Computed values

Compound & Symmetry & System & Theory & Remark & Result \\
\hline
4H-SiC(11-20) with 11.2 HF nm⁻² adsorbed on the initially clean surface & - & 1.07 nm² cell & r²SCAN+rVV10 & a rebuilt layer, which a real surface needn't reach & mean Bader charge on the unmodified surface, lifted Si bonded to 2 added F 2.74 e; average Bader atomic charge after the modification, for lifted surface Si bonded to 2 of the added F 3.17 e; mean d(Si–C) of intact back bonds before modification (lifted surface Si bearing 2 added F) 1.762 Å; average length of the intact Si–C back bonds after surface modification (lifted surface Si bonded to 2 added F) 1.854 Å \\
Ni(dmap)2 adsorbed on Al/Ni-terminated NiAl(110) precovered with 4.9 C2H5 per nm² & - & 1.64 nm² cell, dmap: 1-dimethylamino-2-propoxide & rev-vdW-DF2 & this method missed its lab check on clean surfaces; it binds differently on the clean surface & shift in adsorption energy vs. the clean surface (positive if weaker) 1.23 eV \\
a-Y$_2$Si$_2$O$_7$ & - & one H2 molecule, at one cell's lowest site, centred 2.49 Å from the nearest atom of the undisturbed glass, closest contact H to O 2.18 Å, at rest & r²SCAN+rVV10 & a learned potential made the glass & net molecular charge (Bader) -0.01 e; intramolecular bond length 0.752 Å; max. glass-atom displacement 0.06 Å; energy cost of deforming the glass 0.01 eV \\
2H-molybdenum disulfide & P6$_3$/mmc, #194 & oxygen dopant on a sulfur site ($\mathrm{O_{S}}$), 2H polytype, at the measured lattice, charge 0, C3v symmetry, local vibrational mode: the 3rd highest of 3, mostly of atoms other than the defect's O, in a phonon gap & r2SCAN & its lab check passed, but had no case like this & mode frequency (harmonic) 251 1/cm \\
Si dangling bond (backed by two N and one O) with added S near the interface of SiO2 on Si3N4 & - & 0.7 Å into the amorphous Si3N4 from interface 2 & HISS & one site in one model; the site was built around H, so may be tight; a lower structure may be missing; not checked against measurements & binding energy E$_b$ referenced to an isolated S atom, positive for a bound state, with the defect charge unchanged at 0 3.12 eV; binding energy E$_b$ referenced to an isolated S atom, positive for a bound state, with the defect charge unchanged at -1 3.78 eV; energy released on binding a free S atom, with the Fermi level at mid-gap of amorphous Si$_3$N$_4$ 3.39 eV; binding energy E$_b$ referenced to an isolated S atom, positive for a bound state, for the Fermi level at the conduction band minimum of amorphous Si$_3$N$_4$ 3.78 eV \\
amorphous mixed oxide of indium, gallium and zinc in the atomic proportions 2:1:3 & - & O atom (bonded to 1 In, 1 Ga and 2 Zn; 2.98 Å from the defect) at an O vacancy with one H 2.6 Å away (charge -1; as H on metal; the missing O was bonded to 3 In and 1 Zn; the metals nearest to the vacant site are In at 1.8 Å, Zn at 2.3 Å, In at 2.3 Å, In at 2.6 Å and Zn at 2.8 Å) & HSE06 on r²SCAN geometries & such values missed their lab check; a learned potential made the glass; it may ionize in a larger cell; metals trap two of the electrons, and in HSE06 such forms are almost never as stable as charge +1; the sign means little, as η is near 1 & C_Q(¹⁷O) -2.26 MHz \\
PtAl2 & Fm-3m & fluorite-type structure, under a constant hydrostatic pressure of 8 GPa, in shear on (001) along [110], other stresses relaxed, stress and strain counted from the hydrostatic state & PBEsol & past the first instability in r2SCAN & τ$_{true}$ at shear strain γ = 24.5% 5.82 GPa; τ$_{true}$ at shear strain γ = 28% 5.31 GPa \\
bare TiN film surface, (100) orientation & - & reaction SiH3(NiPr2) → SiH3* + NiPr2* (dissociative adsorption), 1.16 nm² cell & r²SCAN+rVV10 & this method missed its lab check on barriers; its electronic state is in doubt & surface reaction barrier from the adsorbed reactant, E$_{act}$ 1.35 eV; transition-state energy relative to the separated reactants -0.34 eV; reverse reaction barrier 0.01 eV; overall energy barrier (largest rise from any state to a later one) 1.35 eV \\
a-InGaZnO$_4$ (low density, 4.75 g/cc) & - & hydroxyl's O at interstitial H (charge +1) & r²SCAN with half a core hole & such values missed their lab check; a learned potential made the glass; some sites aren't minima in HSE06; some sites include a lasting rearrangement of the glass & O K-edge XAS centroid (528–548 eV, 1 eV broadening, calibrated to the measured ZnO peak, averaged over 33 sites) 540.00 eV; min E$_{centroid}$ across 33 sites for O K-edge XAS (528–548 eV, 1 eV broadening, calibrated on the measured ZnO peak) 539.36 eV; max E$_{centroid}$ across 33 sites for O K-edge XAS (528–548 eV, 1 eV broadening, calibrated on the measured ZnO peak) 540.66 eV; O K-edge centroid scatter (1σ, 33 sites) 0.31 eV; mean O K-edge absorption centroid energy of the 4 O atoms bonded to 1 Ga and 1 Zn (window 528–548 eV, broadening 1 eV, energy scale calibrated to the measured peak of ZnO) 540.16 eV; O K-edge NEXAFS centroid position (528 to 548 eV, broadened by 1 eV, energy axis calibrated on the experimental ZnO peak, mean of the 4 absorbing sites with a first coordination shell of 2 In) 539.77 eV \\
SiH$_2$(GeH$_3$)–OH + H2O (aqueous Si–O cleavage, SiGe cluster model) & - & 3 further explicit waters, in pure water, an alternative to the lowest path found, direct path with no adduct & ωB97M-V/SMD//B3LYP-D4 & this method missed its lab check & Gibbs free energy barrier at 25 °C (largest rise from the reactants or any preceding minimum) 94.4 kJ mol⁻¹ \\
beryllium & P6$_3$/mmc, #194 & in shear on (10-10) along [-12-10], other stresses relaxed & r2SCAN & - & strain energy at 1.4% shear strain 0.7 meV/atom; strain energy at 3.5% shear strain 4.4 meV/atom; strain energy at 7% shear strain 17.1 meV/atom; strain energy at 10.5% shear strain 36.5 meV/atom; strain energy at 12.2% shear strain 48.0 meV/atom; strain energy at 14% shear strain 60.2 meV/atom \\
F/Si(100)-(2×1) (1 ML, one F per dimer atom) & - & N atom (in C8H24N4Ta; bonded to 2 C and Ta; N-C 1.45 Å, N-Ta 2.00 Å; one of 2 alike) of reacted Ta(NMe2)5 (split into C8H24FN4Ta (with F from the slab, with no bond to the surface) and C2H6N (on Si)), coverage 0.85 per nm² & PBEsol ΔSCF on r²SCAN+rVV10 geometries & its lab check passed, but had no case like this; other products may be lower & N 1s binding energy (referenced to the vacuum level of the adsorbate-free surface, calibrated to one measured line) 403.81 eV \\
Zr on the Zn site at the 180° domain boundary on the (21-30) plane in wurtzite ZnO & - & an IDB* with a kink every 2½ cells, whose step moves those kinks, charge +2, one defect per 89 Å² of wall & PBEsol on r²SCAN+rVV10 geometries & not checked against measurements; uncorrected for its images' field, which can attract the wall & E$_b$ to the domain wall (positive if attractive) 0.259 eV; absolute domain-to-domain energy difference of the defect 0.001 eV \\
titanium disilicide & Fddd, #70 & random distribution of Sn on the Si sublattice, 11.9 per 100 lattice sites, or 18% of the Si sites & PBEsol & - & mass density 5.03 g/cm³; relative volume difference from the pristine crystal with the same number of sites (uncertain by 0.5 percentage points or more) 8.9 % \\
the reaction SiH3N(CH3)2* → N(CH3)2* + SiH3* on Ni/Si-terminated NiSi(111) precovered with 2.6 PF3 per nm² & - & 1.16 nm² cell & rev-vdW-DF2 & this method missed its lab check on clean surfaces' barriers; the saddle has no imaginary mode on a rigid slab; the layer rearranges into a higher form than its reference, and a lower one may exist & E$_a$,app (from the gas-phase reactant) -0.92 eV \\
alpha-quartz silica & - & oxygen divacancy ($\mathrm{V_{O}}$–$\mathrm{V_{O}}$), net spin 1 μB at charge +1 and 0 μB at charge 0, in a metastable form at charge 0 & r2SCAN & one charge is never the lowest (negative U); such values missed their lab check & emission FWHM at 0 K for electron capture in charge state +1 0.62 eV; luminescence band width at 0 K for capture of a hole by the defect with charge 0 0.65 eV \\